Relaxed structures from a DFT study of CCHCHCHCC adsorbed on Rh(100)

They can include metastable forms and reference structures, such as a clean host or a free molecule. Learned potentials proposed many of the starting structures, and made any amorphous part.

A slab (C6H3Rh80), relaxed in rev-vdW-DF2 with the first 48 atoms held:
89
Lattice="10.7803 0 0 0 10.7803 0 0 0 25" pbc="T T F"
Rh 0 0 6
Rh 2.695 0 6
Rh 5.39 0 6
Rh 8.085 0 6
Rh 0 2.695 6
Rh 2.695 2.695 6
Rh 5.39 2.695 6
Rh 8.085 2.695 6
Rh 0 5.39 6
Rh 2.695 5.39 6
Rh 5.39 5.39 6
Rh 8.085 5.39 6
Rh 0 8.085 6
Rh 2.695 8.085 6
Rh 5.39 8.085 6
Rh 8.085 8.085 6
Rh 1.347 1.347 7.906
Rh 4.043 1.347 7.906
Rh 6.738 1.347 7.906
Rh 9.433 1.347 7.906
Rh 1.347 4.043 7.906
Rh 4.043 4.043 7.906
Rh 6.738 4.043 7.906
Rh 9.433 4.043 7.906
Rh 1.347 6.738 7.906
Rh 4.043 6.738 7.906
Rh 6.738 6.738 7.906
Rh 9.433 6.738 7.906
Rh 1.347 9.433 7.906
Rh 4.043 9.433 7.906
Rh 6.738 9.433 7.906
Rh 9.433 9.433 7.906
Rh 0 0 9.811
Rh 2.695 0 9.811
Rh 5.39 0 9.811
Rh 8.085 0 9.811
Rh 0 2.695 9.811
Rh 2.695 2.695 9.811
Rh 5.39 2.695 9.811
Rh 8.085 2.695 9.811
Rh 0 5.39 9.811
Rh 2.695 5.39 9.811
Rh 5.39 5.39 9.811
Rh 8.085 5.39 9.811
Rh 0 8.085 9.811
Rh 2.695 8.085 9.811
Rh 5.39 8.085 9.811
Rh 8.085 8.085 9.811
Rh 1.354 1.338 11.735
Rh 4.045 1.342 11.718
Rh 6.738 1.352 11.733
Rh 9.438 1.356 11.75
Rh 1.349 4.036 11.697
Rh 4.05 4.04 11.733
Rh 9.418 4.036 11.713
Rh 6.745 4.054 11.748
Rh 1.361 6.75 11.723
Rh 4.045 6.737 11.729
Rh 6.726 6.74 11.73
Rh 9.423 6.74 11.695
Rh 1.341 9.431 11.747
Rh 4.034 9.429 11.732
Rh 6.731 9.436 11.715
Rh 9.433 9.44 11.737
Rh 5.388 8.091 13.547
Rh 5.39 10.775 13.55
Rh 8.076 10.772 13.55
Rh -0.001 0.005 13.556
Rh 2.72 2.666 13.642
Rh 5.388 2.685 13.551
Rh 8.072 2.689 13.551
Rh 2.686 5.375 13.634
Rh 5.376 5.399 13.551
Rh 10.761 5.442 13.611
Rh 2.699 8.084 13.557
Rh 8.1 8.082 13.595
Rh 10.75 8.071 13.623
Rh 2.701 10.772 13.553
Rh 10.756 2.72 13.651
Rh 8.034 5.377 13.681
C 1.54 3.959 14.585
C 9.398 6.684 14.569
C 0.337 4.236 15.204
C 8.785 6.138 15.749
H 7.967 6.717 16.195
C 10.379 4.271 16.4
C 9.278 5.086 16.592
H 10.688 3.606 17.213
H 8.729 4.954 17.528

A slab (C6H3Rh80), relaxed in rev-vdW-DF2 with the first 48 atoms held:
89
Lattice="10.7803 0 0 0 10.7803 0 0 0 25" pbc="T T F"
Rh 0 0 6
Rh 2.695 0 6
Rh 5.39 0 6
Rh 8.085 0 6
Rh 0 2.695 6
Rh 2.695 2.695 6
Rh 5.39 2.695 6
Rh 8.085 2.695 6
Rh 0 5.39 6
Rh 2.695 5.39 6
Rh 5.39 5.39 6
Rh 8.085 5.39 6
Rh 0 8.085 6
Rh 2.695 8.085 6
Rh 5.39 8.085 6
Rh 8.085 8.085 6
Rh 1.347 1.347 7.906
Rh 4.043 1.347 7.906
Rh 6.738 1.347 7.906
Rh 9.433 1.347 7.906
Rh 1.347 4.043 7.906
Rh 4.043 4.043 7.906
Rh 6.738 4.043 7.906
Rh 9.433 4.043 7.906
Rh 1.347 6.738 7.906
Rh 4.043 6.738 7.906
Rh 6.738 6.738 7.906
Rh 9.433 6.738 7.906
Rh 1.347 9.433 7.906
Rh 4.043 9.433 7.906
Rh 6.738 9.433 7.906
Rh 9.433 9.433 7.906
Rh 0 0 9.811
Rh 2.695 0 9.811
Rh 5.39 0 9.811
Rh 8.085 0 9.811
Rh 0 2.695 9.811
Rh 2.695 2.695 9.811
Rh 5.39 2.695 9.811
Rh 8.085 2.695 9.811
Rh 0 5.39 9.811
Rh 2.695 5.39 9.811
Rh 5.39 5.39 9.811
Rh 8.085 5.39 9.811
Rh 0 8.085 9.811
Rh 2.695 8.085 9.811
Rh 5.39 8.085 9.811
Rh 8.085 8.085 9.811
Rh 1.362 1.34 11.739
Rh 4.044 1.349 11.711
Rh 9.448 1.344 11.727
Rh 6.748 1.356 11.718
Rh 4.043 4.04 11.715
Rh 9.435 4.046 11.73
Rh 1.344 4.055 11.727
Rh 6.74 4.053 11.738
Rh 1.343 6.731 11.721
Rh 4.039 6.737 11.743
Rh 6.726 6.738 11.738
Rh 9.427 6.736 11.733
Rh 1.343 9.415 11.727
Rh 4.051 9.431 11.703
Rh 6.744 9.425 11.735
Rh 9.433 9.428 11.734
Rh 8.099 -0.001 13.545
Rh 0.007 2.691 13.546
Rh 8.125 2.693 13.542
Rh 2.696 0.009 13.607
Rh 5.427 0.026 13.617
Rh 2.636 2.659 13.634
Rh 5.509 2.675 13.643
Rh 8.083 5.398 13.557
Rh 10.777 5.396 13.554
Rh 0 8.075 13.551
Rh 2.688 8.09 13.637
Rh 8.076 8.077 13.555
Rh -0.001 10.773 13.55
Rh 2.683 5.387 13.651
Rh 5.38 5.392 13.659
Rh 5.364 8.121 13.651
C 4.013 4.201 14.609
C 3.981 9.351 14.585
C 3.991 2.899 15.107
C 3.725 10.448 15.483
C 4.917 0.551 15.648
C 4.93 2.008 15.71
H 5.741 0.091 16.212
H 2.895 10.458 16.208
H 5.684 2.454 16.371
